Simulation summary

We ran r²SCAN on LaAuGa6 [#123] (under biaxial strain of +2% in the (100) plane) (remark: without LO-TO splitting) and found that its highest zone-center phonon is 242 cm-1.
When Y2GaAl [#123] is calculated with HSE (remark: without LO-TO splitting), the highest zone-center phonon is 230 cm-1.